DFT results

Formula, System, Functional, Remark, "Hf 4f7/2 binding energy (referenced to the vacuum level of the adsorbate-free surface, calibrated to one measured line) [eV]"
hydroxylated (-111) surface of monoclinic HfO₂ with 2.3 terminal and 2.3 bridging OH groups per nm², "surface Hf atom (bonded to 6 O, and to O of the adsorbate; 1.9 Å below the adsorbate-free surface's top heavy atom; one of 2 alike) beside the adsorbed product of the step W(CO)6 → W(CO)5* + CO, areal coverage of 0.76 per square nanometer", r²SCAN ΔSCF on r²SCAN+rVV10 geometries, "its lab check passed, but had no case like this; its calibration, in a metal, may not carry over; the product may have lower forms; less sure for a transition metal in a compound", 21.50